Sc3AuIn2 (space group P4/mmm), Zn substituting for In, 1 in 8 / WC (remark: doubtful: it includes the strain energy of another functional's geometry) / energy of substitution 0.32 eV